1. Ti2W5 in Fmmm, +1% uniaxial strain along [100]: PBEsol longest distance from W to its first shell of neighbours 2.744 Å, mean transverse strain -0.289 %
2. NbWO4 in Cmmm, +1.5% uniaxial strain along [001]: PBE longest distance from W to its first shell of neighbours 2.058 Å, mean transverse strain -0.390 %
3. Pb6W2O10Br3Cl in Amm2, +2% uniaxial strain along [001]: PBE longest distance from W to its first shell of neighbours 1.939 Å, mean transverse strain -0.458 %
4. WMoGe2Si2 in Cm, +2% biaxial strain in the (001) plane: PBEsol longest distance from W to its first shell of neighbours 2.782 Å, strain normal to the (001) plane -0.683 %
5. FeWSn2 in P21, +0.8% biaxial strain in the (010) plane: PBE longest distance from W to its first shell of neighbours 3.079 Å, strain normal to the (010) plane -0.623 %
6. Ti2NbWCo8 in Pmm2, +2% biaxial strain in the (010) plane: PBEsol longest distance from W to its first shell of neighbours 2.891 Å, strain normal to the (010) plane -1.435 %